| Compound | Case | Theory | Remark | Shortest distance from the molecule's Cl to the surface's Ti [Å] | Shortest distance from the molecule's O to the surface's Ti [Å] | h(Mo) of the precursor above the uppermost heavy atom of the unperturbed layer [Å] | net Bader charge of the adsorbed molecule [e] |
|---|---|---|---|---|---|---|---|
| bare TiN(100) | MoO2Cl2 adsorbed on a full inhibitor layer of isopropanol (bound by iPrOH → C3H7O* + ½ H2; 5.0 per nm²), less one molecule per cell,, 1.78 nm² cell | r²SCAN+rVV10 | it binds more strongly between the inhibitors | 2.55 | 1.79 | -0.8 | -1.22 |